formula, case, functional, remark, "log10 of the reaction probability per collision from the gas (300 °C, if the layer doesn't block it)"
decomposition of surface-bound RuCl4 to surface-bound RuCl3 and Cl on Ru(0001) with 4.9 coadsorbed C2H5 per nm², surface cell area 1.02 nm², harmonic transition-state theory on optB88-vdW//rev-vdW-DF2, "the same calculation in rev-vdW-DF2 missed its lab check on clean surfaces' barriers; the layer has a lower arrangement that the search missed; the barrier may be too high, as the path starts above the reactants' lowest state; the layer rearranges into a higher form than its reference, and a lower one may exist; the search may have missed a lower arrangement of the layer; any barrier to entering the layer is left out; may be too fast, as any rise to the separated fragments isn't counted", 0.0
the reaction HCOOH* → HCOO* + H* on Rh(211) precovered with 1.7 (EtCp) per nm², 1.78 nm² cell, harmonic transition-state theory on rev-vdW-DF2, this method missed its lab check on clean surfaces' barriers; any barrier to entering the layer is left out, 0.0